First-principles data

According to DFT-r2SCAN, trigonal NbTa4Mo in P3m1 has a density of 14.38 g/cm³, a mean distance to the nearest neighbour of 2.816 Å, a lattice constant a of 4.632 Å, a lattice constant c of 5.672 Å and a mean distance from the Ta site to its 8 nearest neighbours of 2.840 Å.
At the DFT-r2SCAN level, tetragonal TaHfRu6 in P4/mmm shows a density of 13.54 g/cm³, a mean distance to the nearest neighbour of 2.727 Å, a lattice constant a of 3.897 Å, a lattice constant c of 7.800 Å and a mean distance from the Hf site to its 12 nearest neighbours of 2.783 Å.
According to DFT-r2SCAN, monoclinic MgPb2SnSe4 in P2/m has a density of 6.779 g/cm³, a mean distance to the nearest neighbour of 2.921 Å, a lattice constant a of 7.308 Å, a lattice constant b of 4.213 Å, a lattice constant c of 7.358 Å and a β of the conventional cell of 109.2 °.
At the DFT-PBEsol level, tetragonal Rb2CsIrCl6 in I4/m shows a density of 3.748 g/cm³, a mean distance to the nearest neighbour of 2.622 Å, a lattice constant a of 7.508 Å, a lattice constant c of 11.14 Å and a mean distance from the Cs site to its 6 nearest neighbours of 3.278 Å.
At the DFT-PBEsol level, monoclinic AuBS2 in P2_1 shows a density of 6.481 g/cm³, a mean distance to the nearest neighbour of 1.951 Å, a lattice constant a of 4.299 Å, a lattice constant b of 4.700 Å and a β of the conventional cell of 92.30 °.
At the DFT-PBEsol level, cubic BaHg in Pm-3m shows a density of 8.241 g/cm³, a mean distance to the nearest neighbour of 3.536 Å, a lattice constant a of 4.083 Å and a mean distance from the Ba site to its 8 nearest neighbours of 3.536 Å. Experimentally, BaHg (Pm-3m) has a = 4.133 Å (CsCl type).
According to DFT-r2SCAN, orthorhombic ordered Ta0.5Nb0.5Mo3 in Amm2 has a density of 10.93 g/cm³, a mean distance to the nearest neighbour of 2.748 Å, a lattice constant a of 4.501 Å, a lattice constant b of 6.370 Å, a lattice constant c of 9.006 Å and a mean distance from the Ta site to its 8 nearest neighbours of 2.763 Å.
At the DFT-PBEsol level, Au3Sn2In in P-6m2 shows a density of 11.85 g/cm³, a mean distance to the nearest neighbour of 2.884 Å, a lattice constant a of 3.338 Å, a lattice constant c of 13.69 Å and a mean distance from the Sn site to its 12 nearest neighbours of 3.221 Å.